Simulation summary

PET-MAD-S 1.6 (machine-learned potential) predicts that the (0001) surface of Ru (elemental ruthenium) (slab thickness = 4.3 Å) has an E$_{surf}$ of 2.66 J/m^2.
PBEsol predicts that neutral Li at an interstitial site in cubic calcium difluoride (supercell of 24 atoms, under fluorine-rich conditions) (remark: doubtful: it includes the strain energy of another functional's geometry) has an E$_{f}$ of 2.51 eV.
r2SCAN gives Zr$_{3}$O in P6$_{3}$22, No. 182 an E$_{f}$ of -1.55 eV atom⁻¹.
PBEsol gives the (100) surface of YRh2Si2 in I4/mmm (6.0 Å film) an E$_{surf}$ of 2.17 J/m^2.